{"compound": "RbAl(NH2)4", "space_group": "P4/n", "method": "r²SCAN+rVV10", "V_zz(Rb) [×10²¹ V/m²]": 5.84, "η of the EFG at Rb": 0.00, "Rb quadrupolar coupling constant C_Q (absolute value) [MHz]": 18.8, "position of the highest-frequency peak in the rubidium NQR spectrum [MHz]": 9.42, "V_zz(Al) [×10²¹ V/m²]": -0.81, "η of the EFG at Al": 0.00}
{"compound": "La3CoSn", "space_group": "P-1", "method": "r²SCAN", "V_zz(Co) [×10²¹ V/m²]": 11.5, "η of the EFG at Co": 0.21, "Co quadrupolar coupling constant C_Q (absolute value) [MHz]": 117, "position of the highest-frequency peak in the cobalt NQR spectrum [MHz]": 25.0, "V_zz(Sn) [×10²¹ V/m²]": 6.10, "η of the EFG at Sn": 0.84}
{"compound": "RbTlCdSe2", "space_group": "C2/m", "method": "r²SCAN+rVV10", "V_zz(Rb) [×10²¹ V/m²]": -2.08, "η of the EFG at Rb": 0.69, "Rb quadrupolar coupling constant C_Q (absolute value) [MHz]": 6.72, "position of the highest-frequency peak in the rubidium NQR spectrum [MHz]": 3.62, "V_zz(Tl) [×10²¹ V/m²]": -11.8, "η of the EFG at Tl": 0.66}
{"compound": "TlAgBaF6", "space_group": "P312", "method": "r²SCAN", "V_zz(Tl) [×10²¹ V/m²]": 3.35, "η of the EFG at Tl": 0.00, "V_zz(Ag) [×10²¹ V/m²]": 2.98, "η of the EFG at Ag": 0.00, "V_zz(Ba) [×10²¹ V/m²]": -1.25, "η of the EFG at Ba": 0.00}
{"compound": "TaW7", "space_group": "P4/mmm", "method": "r²SCAN", "V_zz(Ta) [×10²¹ V/m²]": 1.28, "η of the EFG at Ta": 0.00, "Ta quadrupolar coupling constant C_Q (absolute value) [MHz]": 97.8, "position of the highest-frequency peak in the tantalum NQR spectrum [MHz]": 21.0}
{"compound": "TlBaMoF6", "space_group": "P-31c", "method": "r²SCAN+U", "V_zz(Tl) [×10²¹ V/m²]": 10.8, "η of the EFG at Tl": 0.00, "V_zz(Ba) [×10²¹ V/m²]": 13.4, "η of the EFG at Ba": 0.00, "Ba quadrupolar coupling constant C_Q (absolute value) [MHz]": 76.7, "position of the highest-frequency peak in the barium NQR spectrum [MHz]": 38.3}
{"compound": "Pt7AuBi2Sb2", "space_group": "I4/mmm", "method": "r²SCAN", "V_zz(Bi) [×10²¹ V/m²]": -16.2, "η of the EFG at Bi": 0.00, "Bi quadrupolar coupling constant C_Q (absolute value) [MHz]": 165, "position of the highest-frequency peak in the bismuth NQR spectrum [MHz]": 27.6, "V_zz(Sb) [×10²¹ V/m²]": -21.2, "η of the EFG at Sb": 0.00}
{"compound": "Cs3Rb2UO6", "space_group": "C2/m", "method": "r²SCAN", "V_zz(Rb) [×10²¹ V/m²]": 8.89, "η of the EFG at Rb": 0.14, "Rb quadrupolar coupling constant C_Q (absolute value) [MHz]": 28.7, "position of the highest-frequency peak in the rubidium NQR spectrum [MHz]": 14.4}